At the ωB97M-V/SMD//B3LYP-D4 with no outer waters level, the aqueous conversion of [Y(OH)(H2O)7]²⁺ (dodecahedral, singlet) to [Y(OH)(H2O)5]²⁺ (octahedral, singlet) (water in the balanced reaction taken as liquid) (remark: not checked against measurements) shows a standard Gibbs free energy change at 25 °C of 7.9 kJ mol⁻¹.
At the PBE0-D3(BJ)/SMD//B3LYP-D4 with no outer waters level, the aqueous conversion of [Cd(C3H3N2)(H2O)5]⁺ (octahedral, singlet, ligand bound by 1 ring N) to [Cd(C3H4N2)(OH)(H2O)3]⁺ (square pyramidal, singlet, ligand bound by 1 ring N, protonated at ring N) (balanced by liquid water; ligand, in any protonation state: pyrazole) (remark: not checked against measurements) shows a standard Gibbs free energy change at 25 °C of -0.1 kJ mol⁻¹.
According to r2SCAN-D4/SMD//B3LYP-D4 with no outer waters, the aqueous conversion of [TaOCl(OH)3(H2O)]⁻ (distorted octahedral, singlet) to [TaOCl(OH)3]⁻ (square pyramidal, singlet) (water in the balanced reaction taken as liquid) (remark: not checked against measurements) has a standard Gibbs free energy change at 25 °C of 3.1 kJ mol⁻¹.
According to ωB97M-V/SMD//B3LYP-D4 with no outer waters, the aqueous conversion of [WO(OH)2(H2O)3]⁺ (distorted octahedral, doublet) to [WO(OH)2(H2O)2]⁺ (square pyramidal, doublet) (balanced by liquid water) (remark: not checked against measurements) has a standard Gibbs free energy change at 25 °C of 10.9 kJ mol⁻¹.
According to ωB97M-V/SMD//B3LYP-D4 with 12 explicit outer waters and a learned potential's vibrations, the aqueous conversion of [Ca(C2H4O7P2)(H2O)4]²⁻ (octahedral, singlet, ligand bound by 2 phosphoryl O, protonated at alcohol O) to [Ca(C2H4O7P2)(H2O)5]²⁻ (capped octahedral, singlet, ligand bound by 2 phosphoryl O, protonated at alcohol O) (balanced by liquid water; ligand, in any protonation state: 1-hydroxyethane-1,1-diphosphonate) (remark: not checked against measurements; unsure by about 10 kJ/mol) has a standard Gibbs free energy change at 25 °C of 17.0 kJ mol⁻¹.
According to r2SCAN-D4/SMD//B3LYP-D4 with no outer waters, the aqueous conversion of [Co(C7H6N2)(H2O)5]²⁺ (octahedral, quartet, ligand bound by 1 ring N, protonated at ring N) to [Co(C7H6N2)(H2O)4]²⁺ (trigonal bipyramidal, quartet, ligand bound by 1 ring N, protonated at ring N) (balanced by liquid water; ligand, in any protonation state: benzimidazole) (remark: not checked against measurements) has a standard Gibbs free energy change at 25 °C of 20.2 kJ mol⁻¹.
At the LC-ωPBE-D3(BJ)/SMD//B3LYP-D4 with no outer waters level, the aqueous conversion of [Cu(C3H4N2)(H2O)2]⁺ (distorted T-shaped, singlet, ligand bound by 1 ring N, protonated at ring N) to [Cu(C3H4N2)(H2O)]⁺ (linear, singlet, ligand bound by 1 ring N, protonated at ring N) (balanced by liquid water; ligand, in any protonation state: imidazole) (remark: not checked against measurements) shows a standard Gibbs free energy change at 25 °C of -6.3 kJ mol⁻¹.
According to LC-ωPBE-D3(BJ)/SMD//B3LYP-D4 with no outer waters, the aqueous conversion of [Ag(SO4)(H2O)3]⁻ (distorted tetrahedral, singlet, ligand bound by 1 sulfuryl O) to [Ag(SO4)(H2O)2]⁻ (T-shaped, singlet, ligand bound by 1 sulfuryl O) (balanced by liquid water; ligand, in any protonation state: sulfate) (remark: not checked against measurements; a structure keeps a stray imaginary mode) has a standard Gibbs free energy change at 25 °C of -3.7 kJ mol⁻¹.
According to LC-ωPBE-D3(BJ)/SMD//B3LYP-D4 with no outer waters, the aqueous conversion of [Ru(C6H6NO6)(H2O)2] (octahedral, doublet, ligand bound by 1 amine N and 3 carboxyl O) to [Ru(C6H6NO6)(H2O)3] (octahedral, doublet, ligand bound by 1 amine N and 2 carboxyl O) (balanced by liquid water; ligand, in any protonation state: nitrilotriacetate) (remark: not checked against measurements) has a standard Gibbs free energy change at 25 °C of 37.5 kJ mol⁻¹.
At the ωB97M-V/SMD//B3LYP-D4 with no outer waters level, the aqueous conversion of [Hf(O2)(OH)3(H2O)2]⁻ (distorted pentagonal bipyramidal, singlet, ligand bound by 2 O) to [Hf(HO2)(OH)4(H2O)]⁻ (octahedral, singlet, ligand bound by 1 O, protonated at O) (balanced by liquid water; ligand, in any protonation state: peroxide) (remark: not checked against measurements) shows a standard Gibbs free energy change at 25 °C of 5.9 kJ mol⁻¹.
At the r2SCAN-D4/SMD//B3LYP-D4 with no outer waters level, the aqueous conversion of [W(OH)4(H2O)2] (distorted octahedral, triplet) to [WO(OH)2(H2O)3] (octahedral, singlet) (water in the balanced reaction taken as liquid) (remark: not checked against measurements) shows a standard Gibbs free energy change at 25 °C of 57.8 kJ mol⁻¹.
At the r2SCAN-D4/SMD//B3LYP-D4 with no outer waters level, the aqueous conversion of [Ti(C3H2O4)(OH)3(H2O)]⁻ (distorted octahedral, singlet, ligand bound by 2 carboxyl O) to [Ti(C3H2O4)(OH)3]⁻ (trigonal bipyramidal, singlet, ligand bound by 2 carboxyl O) (balanced by liquid water; ligand, in any protonation state: malonate) (remark: not checked against measurements) shows a standard Gibbs free energy change at 25 °C of 2.2 kJ mol⁻¹.